formula  system  functional  remark  log₁₀ of uptake rate on TiN(100) over SiO2 (lower limit, 150 °C)  log₁₀ of uptake rate on TiN(100) over SiO2 (lower limit, 250 °C)  log₁₀ of uptake rate on TiN(100) over SiO2 (lower limit, 350 °C)  upper bound on log10(r_TiN(100)/r_SiO2) at 150 °C  upper bound on log10(r_TiN(100)/r_SiO2) at 250 °C  upper bound on log10(r_TiN(100)/r_SiO2) at 350 °C
bare TiN(100) vs. amorphous SiO2 (4.1 OH nm⁻²)  initial uptake of tricarbonyl(trimethylenemethane)ruthenium with no inhibitor, precursor partial pressure 10 Pa  transition-state theory on optB88-vdW//r²SCAN+rVV10 (no better than guessing on published processes)  r2SCAN+rVV10 missed its lab check on sticking probabilities; first steps on ideal surfaces, not a film's selectivity; one patch of a glass that a learned potential made; the limits are for a further step that takes 1 s or no time; the reference surface relaxed to a lower form; the slab has a lower form; this approach missed its lab check on selectivity  2.8  -0.2  -2.0  4.6  6.3  7.2